First-principles data

## As2SSc3(001) surface (Immm, orthorhombic), 11.3 Å slab
mBEEF results
work function: 4.12 eV

## Pd-Ni compound PdNi5 (P-62m, hexagonal), (10-10) surface, 11.3 Å slab
DFT (LDA) results
magnetic moment: 0.61 μB per atom